Compound; Symmetry; Theory; Strong-absorption onset (α = 10 μm⁻¹) [eV]; Reflectance at 589 nm [%]; Refractive index n (λ = 589 nm); Im(ñ) at 589 nm; Refractive index n (λ = 193 nm); Im(ñ) at 193 nm; measured
ordered Ba₀.₅Sr₀.₅TaNO₂; Cm, #8; r2SCAN meta-GGA; 2.301; 23.49; 2.826; 0.371; 2.073; 1.077; -
SrZrO3; Pmc21; DD-r²SCANH; 6.484; 11.20; 2.006; 0.000; 2.655; 0.104; -
BiO₁₂Sc₂Y₅; P1, #1; HSE06 hybrid DFT; 5.048; 11.59; 2.032; 0.000; 2.779; 0.507; -
ordered Zn₀.₂Cd₀.₈Se₀.₂S₀.₈; P1, #1; r2SCAN meta-GGA; 3.173; 19.71; 2.579; 0.199; 2.229; 1.799; -
HgZn4SSe4; F222; CAM-B3LYP; 4.987; 14.12; 2.204; 0.000; 2.722; 0.474; -
SiC; P3m1; r2SCAN meta-GGA; 5.067; 20.35; 2.644; 0.000; 3.891; 1.157; SiC (moissanite): refractive index 2.65 (single crystal, synthetic gemstone)
C₄CuN₆; P4₂/mnm, #136; AK13; 5.050; 8.569; 1.828; 0.004; 1.333; 1.923; -
Ag₂SSiTe₂; Cmc2₁, #36; r²SCAN+D3(BJ); 1.756; 32.30; 3.101; 1.226; 1.883; 1.793; -